Computed values

Formula & Theory & Remark & Adsorption energy referenced to the isolated gas-phase atom (negative if bound) [eV] \\
\hline
single Cr atom adsorbed on monolayer hexagonal BN & DFT (PBEsol) & the same calculation in r2SCAN+rVV10 missed its lab check on metal adatoms & -0.204 \\
one aluminum atom adsorbed on a 1T-phase HfS$_{2}$ monolayer & r2SCAN+rVV10 & this method missed its lab check on metal adatoms; may depend on the cell and k-mesh & -2.384 \\
lone Fe ad-atom directly on ZrN(100), with no layer in between & RPBE & the same calculation in r2SCAN+rVV10 missed its lab check on metal adatoms; the program warned about an electronic state & -2.345 \\
one molybdenum atom adsorbed on a 1T-phase ZrS$_{2}$ monolayer & DFT (PBEsol) & the same calculation in r2SCAN+rVV10 missed its lab check on metal adatoms & -5.114 \\
lone Os ad-atom directly on InAs(110), with no layer in between & rev-vdW-DF2 & the same calculation in r2SCAN+rVV10 missed its lab check on metal adatoms; a lower site may have been missed; the adatom is metastable, as it's lower once it enters or rearranges the surface & -4.052 \\
a single H adatom on monolayer MoSe2 & rev-vdW-DF2 & not checked against measurements & -1.128 \\
a single Rh adatom on Pt(111) & r2SCAN+rVV10 & this method missed its lab check on metal adatoms; the program warned about an electronic state & -4.167 \\
single Sb atom adsorbed on Cu(110) & r2SCAN+rVV10 & not checked against measurements & -4.236 \\